Computed values

Crystal	System	Theory	Result
the first transition state in the aqueous cleavage of the Si-N bond of SiCl(OH)2-NHSiH3 (a cluster model of nitride with leftover Cl) by HF	3 further explicit waters, etchant at 1 mol/L, associative path; at this point: Si-F forms and 2 H transfers	B3LYP-D4/C-PCM	r(Si–N_leaving) 1.703 angstrom; magnitude of the imaginary frequency ν‡ 187 cm^-1; r(Si–F, forming) 2.298 angstrom; bond angle between the attacking and departing groups 83 deg
transition state of the gas-phase reaction Si(CH3)2(N(CH3)2)2 + B(OH)(OSiH3)2 → Si(CH3)2(N(CH3)2)(OB(OSiH3)2) + HN(CH3)2	singlet path; second reactant: a molecular model of boron's hydroxyl; surface modeled: silica	ωB97X-D3(BJ)	breaking Si–N bond length 1.90 angstrom; Mayer bond order of the breaking Si–N bond 0.72; breaking H–O bond length 1.88 angstrom; Mayer bond order of the breaking H–O bond 0.03; length of the developing silicon–oxygen bond 2.54 angstrom; Mayer bond index for the forming Si-O bond 0.16
second activated complex formed as HF splits the silicon–nitrogen bond of Si(NH2)3-N(CH3)2 (a cluster mimicking SiCN) in aqueous solution	3 further explicit waters, etchant at 1 mol/L, associative path; at this point: Si-N breaks	B3LYP-D4/C-PCM	r(Si–N_leaving) 3.378 angstrom; magnitude of the imaginary frequency ν‡ 64 cm^-1
second intermediate in the aqueous cleavage of the Si-N bond of Si(NH2)2(OH)-NHSiH3 (a cluster model of silicon nitride) by acetic acid	3 further explicit waters, etchant at 1 mol/L, associative path; at this point: adduct	B3LYP-D4/C-PCM	r(Si–N_leaving) 1.738 angstrom
fourth transition state in the aqueous cleavage of the Si-N bond of Si(NH2)3-NHSiH3 (a cluster model of silicon nitride) by water	3 further explicit waters, in pure water, associative path; at this point: Si-N breaks	B3LYP-D4/C-PCM	r(Si–N_leaving) 2.538 angstrom; magnitude of the imaginary frequency ν‡ 130 cm^-1
intermediate formed during Si–N scission of the SiCN model cluster Si(OH)3-NHSi(CH3)3 by aqueous H3PO4	3 further explicit waters, etchant at 1 mol/L, associative path; at this point: adduct	B3LYP-D4/C-PCM	r(Si–N_leaving) 1.947 angstrom
first transition state for Si-N bond cleavage in the silicon nitride cluster model Si(OH)F2-NHSiH3 by H3PO4 in water	3 further explicit waters, etchant at 1 mol/L, associative path; at this point: Si-O forms	B3LYP-D4/C-PCM	r(Si–N_leaving) 1.709 angstrom; magnitude of the imaginary frequency ν‡ 116 cm^-1; r(Si–O, forming) 2.321 angstrom; bond angle between the attacking and departing groups 80 deg
first transition state in the aqueous cleavage of the Si-N bond of Si(NHSiH3)2F-NHSiH3 (a cluster model of silicon nitride) by water (helped by H2PO4⁻)	3 further explicit waters, etchant at 1 mol/L, associative path; at this point: Si-O forms	B3LYP-D4/C-PCM	r(Si–N_leaving) 1.703 angstrom; magnitude of the imaginary frequency ν‡ 33 cm^-1; r(Si–O, forming) 2.875 angstrom; bond angle between the attacking and departing groups 76 deg
sixth transition state in the aqueous cleavage of the Si-N bond of Si(NH2)2F-NHSiH3 (a cluster model of silicon nitride) by NH3	3 further explicit waters, etchant at 1 mol/L, associative path; at this point: Si-N breaks	B3LYP-D4/C-PCM	r(Si–N_leaving) 2.487 angstrom; magnitude of the imaginary frequency ν‡ 83 cm^-1
the reactant complex of the gas-phase reaction Si(CH3)3(N(CH3)2) + SiH3OH → Si(CH3)3(OSiH3) + HN(CH3)2	singlet; second reactant: a molecular model of a lone silanol, in its smallest model; surface modeled: silica	ωB97X-D3(BJ)	Si–N distance (bond broken in the reaction) 1.76 angstrom; Mayer bond order of the Si–N bond broken in the reaction 0.93; H–O distance (bond broken in the reaction) 0.99 angstrom; Mayer bond order of the H–O bond broken in the reaction 0.87; separation of the silicon and oxygen atoms between which the reaction forms a bond 3.69 angstrom; MBO of the Si–O bond that forms in the reaction 0.00
gaseous Si(NHtBu)2	name: bis(tert-butylamido)silicon	ωB97X-D3(BJ)	centre-to-ligand Si–N distance 1.723 angstrom; N-Si-N bond angle 98 deg
first transition state (TS1) of aqueous Si–N bond cleavage by H2O, assisted by HF, in the Si(NHSiH3)2F-NHSiH3 cluster model of silicon nitride	3 further explicit waters, etchant at 1 mol/L, associative path; at this point: Si-O forms	B3LYP-D4/C-PCM	r(Si–N_leaving) 1.709 angstrom; magnitude of the imaginary frequency ν‡ 59 cm^-1; r(Si–O, forming) 2.668 angstrom; bond angle between the attacking and departing groups 82 deg
fifth intermediate in the aqueous cleavage of the Si-N bond of Si(NH2)3-NHSi(OH)3 (a cluster model of silicon nitride) by HF with H3O⁺	3 further explicit waters, etchant at 1 mol/L, its parts already together, associative path; at this point: adduct	B3LYP-D4/C-PCM	r(Si–N_leaving) 2.022 angstrom
fourth transition state in the aqueous cleavage of the Si-N bond of SiCl(OH)2-NHSiH3 (a cluster model of nitride with leftover Cl) by water	3 further explicit waters, in pure water, associative path; at this point: Si-N breaks	B3LYP-D4/C-PCM	r(Si–N_leaving) 2.518 angstrom; magnitude of the imaginary frequency ν‡ 138 cm^-1
gas-phase protolysis Si(CH3)3(N(CH3)2) + CH3OH → Si(CH3)3(OCH3) + HN(CH3)2	-	ωB97X-D3(BJ)	bond length r(Si–N) (reactant 1, reacting bond) 1.74 angstrom; Mayer bond order (MBO) of the reactive Si–N bond in the first reactant 1.07; Hirshfeld partial charge on the Si atom of the first reactant 0.41 e; internuclear distance of the reacting H–O bond in the second reactant 0.96 angstrom; Mayer bond order of the second reactant's reacting hydrogen–oxygen bond 0.98
first transition state in the aqueous cleavage of the Si-N bond of SiH-NH at a corner of the cage Si4(NH)6, whose other corners bear H (a cluster model of silicon nitride) by F⁻	3 further explicit waters, etchant at 1 mol/L, associative path; at this point: Si-F forms	B3LYP-D4/C-PCM	r(Si–N_leaving) 1.761 angstrom; magnitude of the imaginary frequency ν‡ 96 cm^-1; r(Si–F, forming) 2.435 angstrom; bond angle between the attacking and departing groups 79 deg